Simulation summary

| Compound | Space group | System | Theory | Conduction-band effective mass [m_e] |
|---|---|---|---|---|
| CsSrBi | P4/nmm | at 1 GPa | HLE16 | 0.26 |
| rhombohedral CsICl<sub>6</sub> | #148 | (0001) biaxial strain, ε = -3% | GGA-PBEsol | 1.15 |